Calculated properties

Ba3ZrPb2O9 in P-3m1 by DFT (PBEsol) -> density 7.651 g/cm³, mean distance to the nearest neighbour 2.282 Å, lattice constant a 6.010 Å, lattice constant c 7.365 Å, mean distance from the Pb site to its 6 nearest neighbours 2.151 Å
Ta₂NbMoSe₈ in Imm2, +3.6% biaxial strain in the (010) plane by PBE+D3(BJ) -> energy relative to the unstrained cell 30.90 meV/atom, mean in-plane stress, positive in tension 6.369 GPa